| crystal | symmetry | theory | C44 [GPa] | C55 [GPa] | C66 [GPa] | C14 [GPa] | C15 [GPa] | C16 [GPa] |
|---|---|---|---|---|---|---|---|---|
| AgCu2GeF8 | P-1 | r2SCAN meta-GGA | 26.7 | 15.5 | 10.8 | -0.2 | 0.6 | 7.6 |